{"formula": "reduced-density amorphous InGaZnO₄ (ρ = 5.53 g cm⁻³)", "case": "Ga atom (bonded to 4 O; 3.61 Å from the defect) at interstitial H (charge -1; as a hydroxyl; nearest metals Zn at 2.4 Å, Zn at 2.6 Å, In at 2.8 Å, Zn at 3.2 Å and In at 3.3 Å)", "xc": "LAK on r2SCAN geometries", "remark": "such values missed their lab check; a learned potential made the glass; metals trap two of the electrons, and in HSE06 such forms are almost never as stable as charge +1", "quadrupole coupling C_Q of ⁷¹Ga [MHz]": -24.0}
{"formula": "amorphous Ga2O3", "case": "Ga atom (bonded to 5 O; 3.71 Å from the defect) at interstitial H (charge -1; as H on metal; nearest metals Ga at 1.5 Å, Ga at 2.9 Å, Ga at 2.9 Å, Ga at 3.0 Å and Ga at 3.3 Å)", "xc": "HSE06 on r2SCAN geometries", "remark": "such values missed their lab check; a learned potential made the glass; usually not the lowest form at this charge; the sign means little, as η is near 1", "quadrupole coupling C_Q of ⁷¹Ga [MHz]": -24.1}